AlGa5P6 (P31m, No. 157) | HSE06+D3(BJ) (remark: doubtful: it includes the strain energy of another functional's geometry) | enthalpy of mixing ΔH_mix from the P63mc end members GaP and AlP: 1.553 meV per atom
Al2GaP3 (Cmc21, No. 36) | PBE | enthalpy of mixing ΔH_mix from the P63mc end members GaP and AlP: 2.527 meV per atom